First-principles data

## hydroxylated m-HfO2(-111) surface with terminal OH, bridging OH and H2O coverages of 2.3, 2.3 and 2.3 nm⁻², C atom (in C6H18N3Sn; bonded to 3 H and N; one of 6 alike) of the adsorbed product of the step O-H* + Sn(NMe2)4 → O-Sn(NMe2)3* + HNMe2, at a coverage of 0.76/nm²
PBEsol ΔSCF on r2SCAN+rVV10 geometries results
remark: not checked against measurements; the product may have lower forms
C 1s binding energy shift with respect to C bound to 3 H and one N in gas-phase TDMASn: -1.14 eV